3C-SiC (space group F-43m), Ge on C's site
functional: G0W0 from r2SCAN + r2SCAN relaxation energies
remark: not converged with the cell's size; not checked against measurements
transition level ε(1+/0) measured from the VBM: 0.49 eV

aqueous cleavage of the Si-O bond of Si(CH3)(OH)2-OSiH3 (a cluster model of a low-k organosilicate) by NH2OH (by its O), associative attack at 1 molar etchant, with 3 more water molecules included explicitly
functional: ωB97M-V/SMD//B3LYP-D4
remark: this method missed its lab check
ΔE_elec of the reactant complex vs. separated reactants: -38.0 kJ/mol
electronic energy ΔE of the first TS (formation of the silicon-oxygen bond) with the isolated reactants as zero: -11.0 kJ/mol
electronic energy of the adduct intermediate relative to the separated reactants: -22.4 kJ/mol
electronic energy of the second transition state (Si–O bond breaking) with respect to the isolated reactants: 31.2 kJ/mol
Eel(product complex) − Eel(separated reactants): -21.4 kJ/mol

gaseous MoCl(OEt), name: chloro(ethoxo)molybdenum
functional: binary-encounter-Bethe (BEB) theory on Hartree-Fock orbitals with an ωB97M-V threshold
remark: not checked against measurements; Hartree-Fock's electronic state may differ from DFT's
Maxwellian electron-impact ionization rate coefficient at Te = 2 eV: 4.5e-16 m³/s
Maxwellian electron-impact ionization rate coefficient at Te = 3 eV: 3.2e-15 m³/s
Maxwellian electron-impact ionization rate coefficient at Te = 5 eV: 2e-14 m³/s
Maxwellian electron-impact ionization rate coefficient at Te = 10 eV: 1e-13 m³/s

amorphous InGaZnO4, O atom (bonded to 2 Ga and 1 Zn; 3.29 Å from the defect) at an O vacancy holding one H (charge -1; as H on metal; the missing O was bonded to 2 Ga and 1 Zn; nearest metals Ga at 1.9 Å, Zn at 2.5 Å, Ga at 2.9 Å, Ga at 3.1 Å and In at 3.6 Å)
functional: HSE06 on r2SCAN geometries
remark: such values missed their lab check; a learned potential made the glass; metals trap two of the electrons, and in HSE06 such forms are almost never as stable as charge +1; includes a lasting rearrangement of the glass
nuclear quadrupole coupling constant C_Q of ¹⁷O: 6.46 MHz

amorphous mixed oxide of indium, gallium and zinc in the atomic proportions 10:1:1, O atom (bonded to 4 In; to 3 In without the defect; 2.99 Å from the defect) at interstitial H (charge -1; as a hydroxyl; nearest metals In at 2.6 Å, In at 2.6 Å, In at 2.6 Å, In at 2.7 Å and In at 3.4 Å)
functional: HSE06 on r2SCAN geometries
remark: such values missed their lab check; a learned potential made the glass; it may ionize in a larger cell; metals trap two of the electrons, and in HSE06 such forms are almost never as stable as charge +1
nuclear quadrupole coupling constant C_Q of ¹⁷O: -3.32 MHz

a-HfAl2O5, reaction Hf-O + H2O → Hf-OH + H-O of one molecule with one Hf-O bond, one representative scissile bond (2.23 Å), attacked Hf centre bound to 5 O, leaving-group O bound to 1 Al and 2 Hf at 100° and 140° to the scissile bond
functional: r2SCAN+rVV10
remark: a learned potential made the glass; other bonds change too; the molecule falls apart with no barrier
change in zero-point energy on reaction (from the free molecule and the empty glass): 0.14 eV

(CH3)3CNH2(ads) → (CH3)3CNH(ads) + H(ads) on tetragonal MoSi2(110) (Mo/Si termination)
functional: r2SCAN+rVV10//rev-vdW-DF2
remark: the same calculation in rev-vdW-DF2 missed its lab check
activation energy from the adsorbed reactant: 1.46 eV
Ea,app (from the gas-phase reactant): 0.04 eV

Zn-Ge co-doped wurtzite GaN with 16.7% Zn and 16.7% Ge on the cation sites, cell and ions relaxed to zero stress, single Ga32Zn8Ge8N48 SQS cell
functional: r²SCAN
remark: not checked against measurements
square of the thickness-mode electromechanical coupling factor kt: 1.1 %

reaction Ir(acac)3(g) + 9/2 N2H4(g) → Ir(s) + 9 HCN(g) + 6 CO(g) + 15 H2(g), acac: acetylacetonate
functional: ωB97M(2) with measured sublimation enthalpies
remark: the same calculation in ωB97M-V missed its lab check
reaction enthalpy ΔH at T = 298 K: 13.10 eV

TS1 structure for attack of H3PO4 on Si(CH3)(NH2)2-NHSiH3 (a molecular model of SiCN) leading to Si–N cleavage in water, 3 further explicit waters, etchant at 1 mol/L, associative path; at this point: Si-O forms
functional: ωB97M-V/SMD//B3LYP-D4
bond order (Wiberg) of the Si–N linkage to the departing fragment: 0.81
IAO partial charge of the central Si: 1.65 e
leaving N atom charge (IAO): -1.16 e
Wiberg bond index of the forming Si–O bond: 0.28

α-cristobalite SiO2(101) with 4.9 single silanols per nm², C atom (in C3H11HfO3Si; bonded to 3 H and Si; one of 3 alike) of the adsorbed product of the step Hf-O-H* + SiMe3(NMe2) → Hf-O-SiMe3* + HNMe2 (earlier: HfCl4 binds at O-H and loses Cl as HCl, then H2O replaces the grafted group's Cl with OH, releasing HCl (three times)), coverage 0.61 per nm²
functional: r2SCAN ΔSCF on r2SCAN+rVV10 geometries
remark: not checked against measurements; the product may have lower forms
ΔBE(C 1s) vs. C bonded to 3 H and 1 Si in Me3SiNMe2(g): -0.03 eV
initial-state C 1s binding-energy shift vs. C bound to 3 H and Si in gas-phase (dimethylamino)trimethylsilane (DMATMS): 0.42 eV
final-state term of ΔEB(C 1s) relative to C bonded to 3 H and Si in gaseous (CH3)3SiN(CH3)2: -0.45 eV

A15 Mo3Ir, r2SCAN lattice parameters and atomic positions
functional: HSE06 + Boltzmann transport with a constant mean free path
remark: not checked against measurements; the lattice has imaginary phonons at 295 K in one or more functionals
orbital MR (B ⊥ I, Bλ = 100 T nm, three-axis average): 4.2 %
orbital MR (B ⊥ I, Bλ = 1000 T nm, three-axis average): 71 %
orbital Δρ∥/ρ0 averaged over three axes at Bℓ = 100 T·nm: 2.0 %
orbital Δρ∥/ρ0 averaged over three axes at Bℓ = 1000 T·nm: 21 %

perovskite SrTiO3/CaTiO3 (111) superlattice, 3 and 1 cation planes in turn, stress-free, space group R3, pseudocubic axes a ≤ b ≤ c
functional: GGA-PBEsol
remark: not checked against measurements; functionals disagree on how polar it is; the cell is polar, so this may be a frozen ferroelectric's response; omits the quantum motion that keeps real SrTiO3 non-polar
ionic polarisation (point-charge model, formal valences): 20.6 μC/cm²

elemental silicon, C–N defect pair (C_Si–N_i), charge +1, Cs symmetry, local vibrational mode: the highest of 5, mainly a stretch of Si-N
functional: r²SCAN
isotopic shift in harmonic frequency on replacing the defect's ¹⁴N with ¹⁵N: -20.3 cm^-1
isotopic shift Δν in the harmonic approximation (³⁰Si relative to ²⁸Si at a site 1.69 Å from the N of the defect): -8.8 cm^-1

aqueous cleavage of the Si-N bond of Si(NH2)2-NH in the ring Si(NH2)2NH(SiH2NH) (a cluster model of silicon nitride) by F⁻, associative attack at 1 molar etchant, with 3 more water molecules included explicitly
functional: ωB97M-V/C-PCM//B3LYP-D4
remark: this method missed its lab check
Gibbs free energy of the reactant complex relative to the separated reactants at 25 °C: 36.4 kJ/mol
free energy of the Si–F bond-forming transition state TS1 relative to the isolated reactants at 25 °C: 57.9 kJ/mol
G(first intermediate, adduct) − G(separated reactants) at 25 °C: 23.8 kJ/mol
relative free energy of the second transition structure (H transfer) at 25 °C, with the sum of the isolated reactants set to zero: 31.7 kJ/mol
Gibbs free energy change from the separated reactants to the second intermediate, an adduct, at 25 °C: 26.5 kJ/mol
Gibbs free energy change from the separated reactants to the product complex at 25 °C: -56.9 kJ/mol

Y2Ni2Ga (space group Immm), r2SCAN structure, axes a < b < c
functional: GGA-PBEsol
Fermi velocity averaged over the Fermi surface: 4.28 ×10⁵ m/s

amorphous mixed oxide of indium, gallium and zinc in the atomic proportions 4:2:3, undefected host, quenched structure no. 2
functional: HSE06 ΔSCF on r2SCAN geometries
remark: such values missed their lab check; a learned potential made the glass
offset of the average oxygen 1s minus indium 3d binding-energy difference from the crystalline In2O3 value: 0.07 eV
avg. O 1s − Ga 2p BE separation shift (sample minus β-Ga2O3 crystal): -0.39 eV
offset of the average oxygen 1s minus zinc 2p binding-energy difference from the crystalline ZnO value: -0.33 eV

(0001) face of beta-Si3N4 bearing 6.0 NH2 and 6.0 NH species per square nanometre, N atom (in AlClH2N; bonded to 2 H and Al; accepting an H bond from N, donating an H bond to N) of the adsorbed product of the step N-AlMeCl* + NH3 → N-AlCl(NH2)* + CH4 (earlier: AlMe2Cl monomer binds at N-H and loses Me as CH4), θ = 0.67 nm⁻²
functional: r2SCAN+rVV10
remark: the product may have lower forms
d_N-H: 1.01 angstrom
d_N-Al: 1.82 angstrom
H···A distance as acceptor A in N–H···A: 1.93 angstrom
H···acceptor distance of the hydrogen bond donated to N: 2.05 angstrom
perpendicular height above the outermost heavy atom of the adsorbate-free substrate: 0.7 angstrom

Al2Lu (space group Fd-3m, cubic), Al-on-Lu antisite
functional: PBEsol + defect scattering theory
remark: not checked against measurements
dρ_0/dc (c → 0): 21.7 μΩ cm per at.%

perovskite compound NaNbO3, R3c, relaxed at zero stress, pseudocubic axes a ≤ b ≤ c, monodomain, mechanically clamped response at 0 K
functional: LDA
remark: the same calculation in r2SCAN+rVV10 missed its lab check; functionals give different space groups; the cell is polar, so this may be a frozen ferroelectric's response
smallest eigenvalue of the static dielectric tensor: 40.1
middle principal value of the diagonalised static permittivity tensor: 57.3
largest principal static dielectric constant: 58.0

initially bare Cu(111), after adsorbing 13.7 F per nm², reaction F(g) → F(surface), 0.66 nm² cell
functional: r2SCAN+rVV10
remark: this method missed its lab check; a rebuilt layer, which a real surface needn't reach
avg. reaction energy, zero to current coverage: -3.83 eV

low-k organosilicate glass (SiCOH) with a 2:3 CH3:Si ratio (Si27C18O45H54 supercell), reaction Si-CH3 + HF → Si-F + CH4 of one molecule with one Si-CH3 bond, a single typical 1.83 Å bond between the attacked Si (bound to 3 O, 1 C) and the leaving C (bound to 3 H, 1 Si, angles to the bond 108°, 111°, 113°)
functional: r2SCAN on r2SCAN+rVV10 geometries
remark: the same calculation in r2SCAN+rVV10 missed its lab check on reaction energies; the glass is a bond-switching model
E_products − E_reactants (free molecule and empty glass as reactants, byproduct removed to the gas phase): -1.72 eV

gaseous MoCl4, name: molybdenum tetrachloride
functional: B2GP-PLYP-D3(BJ)//ωB97X-D3(BJ)
remark: not checked against measurements
IE_v: 8.69 eV
adiabatic ionization potential: 8.61 eV
vertical EA: 1.83 eV
adiabatic electron affinity (AEA): 2.66 eV
E(neutral) − E(anion) at the anion's equilibrium geometry: 3.27 eV

elementary step AlH(CH3)2Br* → AlH(CH3)2* + Br* at the Al/Sc-terminated (111) surface of Al3Sc
functional: rev-vdW-DF2
remark: this method missed its lab check; no saddle, as the path falls straight to the products; the top lies below the separated reactants or products
maximum energy along the proposed reaction path, relative to the adsorbed reactant: -0.03 eV